* gallium zinc oxide (amorphous, 2 Ga per 1 Zn), Ga atom (neighbours O at 1.80, 1.81, 1.83 and 1.89 Å; nearest metal Zn at 3.00 Å; 4.66 Å from the defect) at an O vacancy holding one H (charge 0; as H on metal; the missing O was bonded to 3 Ga; nearest metals Ga at 1.6 Å, Ga at 2.1 Å, Ga at 2.1 Å, Zn at 3.4 Å and Ga at 3.5 Å): HSE06 on r2SCAN geometries (remark: not checked against measurements; a learned potential made the glass; this method's Ga and In couplings were 30 to 70% too small in two measured radicals; the isotropic part lacks core polarization; this form is never the stable one in HSE06) ⁶⁹Ga Fermi-contact hyperfine constant 51.9 MHz, smallest-magnitude ⁶⁹Ga A-tensor principal value 48.2 MHz, intermediate-magnitude principal value of the ⁶⁹Ga hyperfine tensor 48.6 MHz, gallium-69 principal hyperfine parameter A of largest magnitude 58.8 MHz
* gallium zinc oxide (amorphous, 5 Ga per 1 Zn), Ga atom (neighbours O at 1.86, 1.86, 1.88 and 1.89 Å; nearest metal Ga at 3.09 Å; 4.24 Å from the defect) at an O vacancy (charge +1; the missing O was bonded to 2 Ga and 2 Zn; nearest metals Ga at 1.8 Å, Zn at 2.0 Å, Zn at 2.2 Å, Ga at 2.3 Å and Ga at 3.2 Å): HSE06 on r2SCAN geometries (remark: not checked against measurements; a learned potential made the glass; this method's Ga and In couplings were 30 to 70% too small in two measured radicals; the isotropic part lacks core polarization; this form is never the stable one in HSE06) ⁶⁹Ga Fermi-contact hyperfine constant 72.9 MHz, smallest-magnitude ⁶⁹Ga A-tensor principal value 70.7 MHz, intermediate-magnitude principal value of the ⁶⁹Ga hyperfine tensor 71.0 MHz, gallium-69 principal hyperfine parameter A of largest magnitude 76.8 MHz
* amorphous InGaZnO<sub>4</sub> generated with a cooling rate of 270 K/ps, Ga atom (neighbours O at 1.82, 1.86 and 1.91 Å; nearest metal Zn at 2.87 Å; 2.62 Å from the defect) with the most spin in its sphere at an O vacancy holding one H (charge 0; as H on metal; the missing O was bonded to 1 In, 1 Ga and 2 Zn; nearest metals Ga at 1.8 Å, Zn at 2.1 Å, In at 2.4 Å, Zn at 2.6 Å and Ga at 2.6 Å): LAK on r2SCAN geometries (remark: not checked against measurements; a learned potential made the glass; the isotropic part lacks core polarization; this form is never the stable one in HSE06) ⁶⁹Ga Fermi-contact hyperfine constant 1145 MHz, smallest-magnitude ⁶⁹Ga A-tensor principal value 1080 MHz, intermediate-magnitude principal value of the ⁶⁹Ga hyperfine tensor 1082 MHz, gallium-69 principal hyperfine parameter A of largest magnitude 1273 MHz
* amorphous Ga<sub>2</sub>O<sub>3</sub>, Ga atom (neighbours O at 1.81, 1.87, 1.97 and 2.17 Å; nearest metal Ga at 2.98 Å; 1.86 Å from the defect) at an O vacancy (charge +1; the missing O was bonded to 3 Ga; nearest metals Ga at 1.7 Å, Ga at 1.9 Å, Ga at 2.5 Å, Ga at 3.0 Å and Ga at 3.5 Å): r2SCAN meta-GGA (remark: not checked against measurements; a learned potential made the glass; this method's Ga and In couplings were 30 to 70% too small in two measured radicals; the isotropic part lacks core polarization; this form is never the stable one in HSE06) ⁶⁹Ga Fermi-contact hyperfine constant 635 MHz, smallest-magnitude ⁶⁹Ga A-tensor principal value 591 MHz, intermediate-magnitude principal value of the ⁶⁹Ga hyperfine tensor 595 MHz, gallium-69 principal hyperfine parameter A of largest magnitude 721 MHz